## the gas-phase dissociation MnBr(CO)4 → MnBr(CO)3 + CO
ωB97M-V//ωB97X-D3(BJ) results
remark: not checked against measurements
bond dissociation energy at 0 K: 0.95 eV

## gas-phase dissociation InF3(OMe2) → InF3 + Me2O
r2SCAN-D4//ωB97X-D3(BJ) results
remark: not checked against measurements
bond dissociation energy at 0 K: 1.19 eV

## gas-phase dissociation c-C4F6 → C4F5 (SMILES F[C]1C(F)=C(F)C1(F)F) + F, parent molecule: hexafluorocyclobutene
CCSD(T)//ωB97X-D3(BJ) results
remark: not checked against measurements
bond dissociation energy at 0 K: 4.98 eV

## the gas-phase dissociation FeCp(NH2) → FeCp + NH2
r2SCAN-D4//ωB97X-D3(BJ) results
remark: not checked against measurements; a ground state's spin is unsure
bond dissociation energy at 0 K: 3.52 eV

## the gas-phase dissociation GeCl(OMe) → Ge(OMe) + Cl
ωB97M-V//ωB97X-D3(BJ) results
remark: not checked against measurements
bond dissociation energy at 0 K: 4.32 eV

## gas-phase dissociation Ni(allyl)2 → Ni(allyl) + allyl
r2SCAN-D4//ωB97X-D3(BJ) results
remark: not checked against measurements
bond dissociation energy at 0 K: 3.65 eV

## vapor-phase SiF(OH) splitting into neutral SiF and OH fragments
PBE0-D3(BJ)//ωB97X-D3(BJ) results
remark: not checked against measurements
bond dissociation energy at 0 K: 5.32 eV

## gas-phase dissociation LaMe2(OH) → LaMe(OH) + CH3
ωB97M-V//ωB97X-D3(BJ) results
remark: not checked against measurements
bond dissociation energy at 0 K: 2.71 eV

## the gas-phase dissociation CuCl(NH2) → Cu(NH2) + Cl
B2GP-PLYP-D3(BJ)//ωB97X-D3(BJ) results
remark: not checked against measurements; the double hybrid and the other functionals disagree
bond dissociation energy at 0 K: 2.61 eV

## F atom loss from gaseous SnF₃I to form SnF₂I
PBE0-D3(BJ)//ωB97X-D3(BJ) results
remark: not checked against measurements
bond dissociation energy at 0 K: 4.35 eV

## gas-phase dissociation InMe2(NMe2) → InMe(NMe2) + CH3
B2GP-PLYP-D3(BJ)//ωB97X-D3(BJ) results
remark: not checked against measurements
bond dissociation energy at 0 K: 2.66 eV

## gas-phase dissociation Zr(NMe2)(OH) → Zr(OH) + NMe2
PBE0-D3(BJ)//ωB97X-D3(BJ) results
remark: not checked against measurements; a ground state's spin is unsure
bond dissociation energy at 0 K: 3.81 eV

## the gas-phase dissociation SiH2Br → SiH2 + Br
CCSD(T)//ωB97X-D3(BJ) results
remark: not checked against measurements
bond dissociation energy at 0 K: 2.93 eV

## the gas-phase dissociation InH2(OH) → InH(OH) + H
CCSD(T)//ωB97X-D3(BJ) results
remark: not checked against measurements
bond dissociation energy at 0 K: 2.95 eV

## gas-phase dissociation Si(OMe)3(OAc) → Si(OMe)2(OAc) + OCH3
B2GP-PLYP-D3(BJ)//ωB97X-D3(BJ) results
remark: not checked against measurements
bond dissociation energy at 0 K: 5.03 eV

## gas-phase dissociation GaMe(OEt) → GaMe + OEt
r2SCAN-D4//ωB97X-D3(BJ) results
remark: not checked against measurements; a structure keeps a stray imaginary mode
bond dissociation energy at 0 K: 2.33 eV